crystal  space group  case  method  remark  result
2H-WSe₂  -  Ba replacing W (BaW)  DD-RSH-CAM  -  zero phonon line (hole capture at charge -2) 1.05 eV; relaxation energy (hole capture at charge -2) 0.05 eV; emission peak if radiative (hole capture at charge -2) 1.00 eV; emission width at 300 K (hole capture at charge -2) 0.11 eV
rutile TiO₂  -  Ca replacing Ti (CaTi)  DD-RSH-CAM  -  zero phonon line (electron capture at charge -1) 3.19 eV; relaxation energy (electron capture at charge -1) 1.56 eV; mean phonon energy (electron capture at charge -1) 60 meV; lower bound on the Huang Rhys factor (electron capture at charge -1) 26.0; classical barrier to nonradiative capture (electron capture at charge -1) 0.43 eV; emission peak if radiative (electron capture at charge -1) 1.63 eV
alpha-Al₂O₃  -  Re replacing Al (ReAl)  DD-RSH-CAM  -  zero phonon line (hole capture at charge 0) 5.97 eV; relaxation energy (hole capture at charge 0) 1.12 eV; mean phonon energy (hole capture at charge 0) 96 meV; lower bound on the Huang Rhys factor (hole capture at charge 0) 11.6; classical barrier to nonradiative capture (hole capture at charge 0) 5.27 eV; emission peak if radiative (hole capture at charge 0) 4.85 eV
HfZrO₄  Cmmm  Ga replacing Hf (GaHf)  DD-RSH-CAM  this method missed its lab check on levels  zero phonon line (electron capture at charge 0) 4.87 eV; relaxation energy (electron capture at charge 0) 1.69 eV; mean phonon energy (electron capture at charge 0) 49 meV; lower bound on the Huang Rhys factor (electron capture at charge 0) 34.3; classical barrier to nonradiative capture (electron capture at charge 0) 1.50 eV; emission peak if radiative (electron capture at charge 0) 3.18 eV
GeSi3  P-4m2  Er on Si's site, an ordered alloy, on the 2g site with 2 Si + 2 Ge neighbours at a mean 2.38 Å  r2SCAN with HSE06 band edges  a charge may not be stable; this method missed its lab check on levels  zero phonon line (electron capture at charge 0) 0.48 eV
zinc-blende AlSb  -  P replacing Al (PAl)  hybrid DFT (HSE06)  -  zero phonon line (electron capture at charge +1) 1.03 eV; relaxation energy (electron capture at charge +1) 0.13 eV; mean phonon energy (electron capture at charge +1) 29 meV; lower bound on the Huang Rhys factor (electron capture at charge +1) 4.6; classical barrier to nonradiative capture (electron capture at charge +1) 1.49 eV; emission peak if radiative (electron capture at charge +1) 0.89 eV
zinc-blende CdS  -  Ti replacing Cd (TiCd)  hybrid DFT (HSE06)  this method missed its lab check on levels  zero phonon line (electron capture at charge +2) 1.27 eV; relaxation energy (electron capture at charge +2) 0.55 eV; mean phonon energy (electron capture at charge +2) 39 meV; lower bound on the Huang Rhys factor (electron capture at charge +2) 14.0; classical barrier to nonradiative capture (electron capture at charge +2) 0.24 eV; emission peak if radiative (electron capture at charge +2) 0.72 eV
4H-SiC  -  Er atom occupying a C lattice site, at the 2a Wyckoff position with 4 Si nearest neighbours, average distance 1.89 Å  r2SCAN with HSE06 band edges  this method missed its lab check on levels  zero phonon line (hole capture at charge -1) 2.57 eV; relaxation energy (hole capture at charge -1) 0.31 eV; mean phonon energy (hole capture at charge -1) 66 meV; lower bound on the Huang Rhys factor (hole capture at charge -1) 4.7; classical barrier to nonradiative capture (hole capture at charge -1) 4.08 eV; emission width at 300 K (hole capture at charge -1) 0.37 eV
B-Nb2O5  C2/c  In on Nb's site  r2SCAN with HSE06 band edges + a polaron self-interaction correction  a charge may not be stable  zero phonon line (electron capture at charge -1) 2.95 eV; relaxation energy (electron capture at charge -1) 1.33 eV; mean phonon energy (electron capture at charge -1) 54 meV; lower bound on the Huang Rhys factor (electron capture at charge -1) 24.9; classical barrier to nonradiative capture (electron capture at charge -1) 0.49 eV; emission width at 300 K (electron capture at charge -1) 0.71 eV
Al₇BN₈  Cm  Ti replacing B (TiB), chemically ordered alloy  DD-RSH-CAM  this method missed its lab check on levels  zero phonon line (hole capture at charge 0) 3.41 eV; relaxation energy (hole capture at charge 0) 0.99 eV; mean phonon energy (hole capture at charge 0) 84 meV; lower bound on the Huang Rhys factor (hole capture at charge 0) 11.8; classical barrier to nonradiative capture (hole capture at charge 0) 1.47 eV; emission peak if radiative (hole capture at charge 0) 2.42 eV
wurtzite GaN  -  vanadium replacing Ga  hybrid DFT (HSE06)  this method missed its lab check on levels  zero phonon line (hole capture at charge 0) 1.71 eV; relaxation energy (hole capture at charge 0) 0.66 eV; mean phonon energy (hole capture at charge 0) 80 meV; lower bound on the Huang Rhys factor (hole capture at charge 0) 8.3; classical barrier to nonradiative capture (hole capture at charge 0) 0.42 eV; emission peak if radiative (hole capture at charge 0) 1.05 eV
2H-WS₂  P6₃/mmc  Si replacing S (SiS)  r2SCAN+rVV10 with HSE06 band edges  -  zero phonon line (hole capture at charge -2) 1.24 eV; relaxation energy (hole capture at charge -2) 0.16 eV; mean phonon energy (hole capture at charge -2) 38 meV; lower bound on the Huang Rhys factor (hole capture at charge -2) 4.1; classical barrier to nonradiative capture (hole capture at charge -2) 1.87 eV; emission width at 300 K (hole capture at charge -2) 0.23 eV